Computed values

| formula | symmetry | functional | theoretical smallest direct gap [eV] |
|---|---|---|---|
| Cs2SnCl5Br | I4mm | DFT-HSE06 | 3.756 |